Computed values

Q: What does DFT-HSE06 give for Ba3B6SnGeO16 (space group P1, triclinic) (remark: doubtful: it includes the strain energy of another functional's geometry)?
A: The energy of mixing from Ba3B6Ge2O16 and Ba3B6Sn2O16 in the P-1 structure is 7.335 meV/atom.